Calculated properties

In2GaS4 [P3m1] by r2SCAN+D3(BJ) -> lattice constant a 3.904 Å, lattice constant c 12.63 Å
Ga4Al2N3As3 [P3m1] by r2SCAN -> lattice constant a 3.599 Å, lattice constant c 17.51 Å
Si4CGe3 [Cm] by LDA -> lattice constant a 12.19 Å, lattice constant b 3.667 Å, lattice constant c 6.388 Å, density 4.043 g/cm³, mean distance to the nearest neighbour 2.135 Å, β of the conventional cell 100.1 °
Hf3ZrO8 [I-42m] by PBEsol -> lattice constant a 5.036 Å, lattice constant c 10.29 Å
CdZn5S3Se3 [P3m1] by r2SCAN -> lattice constant a 3.949 Å, lattice constant c 19.58 Å
W3MoSe8 [Imm2] by rVV10 -> lattice constant a 3.353 Å, lattice constant b 26.33 Å, lattice constant c 5.809 Å
Sn2HfGeN4 [Cm], antimony at the tin position (site 1 of 2), doped with 12.5% antimony by PBEsol -> lattice constant a 9.386 Å, lattice constant b 5.796 Å, lattice constant c 5.266 Å, mean distance from the doped site to its 3 nearest neighbours 2.168 Å, change in volume per atom -0.692 %
copper gallium diselenide [P-4m2], silicon at the gallium position, substituted fraction x = 1/8 by PBEsol -> lattice constant a 3.943 Å, lattice constant c 5.543 Å, mean distance from the doped site to its 4 nearest neighbours 2.374 Å, change in volume per atom 0.275 %
MoZn7 [Fm-3m], aluminum at the zinc position (next to 12 Zn), substituted fraction x = 1/28 by PBEsol -> lattice constant a 7.685 Å, mean distance from the doped site to its 12 nearest neighbours 2.740 Å, change in volume per atom 0.440 %
ilmenite nickel titanate [R-3] by PBEsol (remark: not the ground state) -> lattice constant a 5.003 Å, lattice constant c 13.55 Å; vs measured: a = 5.044, c = 13.819 Å (ilmenite)
AuCu3 [P-6m2] by PBEsol -> lattice constant a 2.686 Å, lattice constant c 8.430 Å
Mo2SeTe3 [P3m1], Cl substituting for Se (site 2 of 2), 25% Cl by rVV10 -> lattice constant a 3.532 Å, lattice constant c 27.91 Å, mean distance from the doped site to its 3 nearest neighbours 2.668 Å, change in volume per atom -0.231 %
MgZn3O4 [I-42m] by PBEsol -> lattice constant a 4.559 Å, lattice constant c 9.117 Å
AlInO3 [R3c] by r2SCAN -> lattice constant a 5.145 Å, lattice constant c 13.32 Å
AlB2-type VB2 [P6/mmm], P substituting for B, 1 in 16 by r2SCAN -> lattice constant a 3.029 Å, lattice constant c 3.053 Å, mean distance from the doped site to its 3 nearest neighbours 1.861 Å, change in volume per atom 4.099 %
Bi4S3Te3 [Cm], selenium at the sulfur position (site 1 of 3), substituted fraction x = 1/9 by PBE+D3(BJ) -> lattice constant a 7.264 Å, lattice constant b 4.196 Å, lattice constant c 19.47 Å, mean distance from the doped site to its 6 nearest neighbours 3.046 Å, change in volume per atom 0.620 %